First-principles data

1. AlNi2Pt2Ti2Zn (P-4m2, no. 115): r²SCAN number of 3d electrons per titanium atom in filled states 2.9, occupied Ti 3d band center relative to the Fermi level -2.78 eV, number of 3d electrons per nickel atom in filled states 8.9, occupied Ni 3d band center relative to the Fermi level -1.98 eV, number of 5d electrons per platinum atom in filled states 9.0, occupied Pt 5d band center relative to the Fermi level -4.52 eV
2. CsGeScSe3 (P21/m, no. 11): r2SCAN+rVV10 number of 5p electrons per cesium atom in filled states 6.0, mean energy of the filled cesium 5p states measured from the valence band edge -8.93 eV, number of 3d electrons per scandium atom in filled states 1.6, number of 4s electrons per germanium atom in filled states 1.7, mean energy of the filled germanium 4s states measured from the valence band edge -7.50 eV, number of 4p electrons per germanium atom in filled states 2.2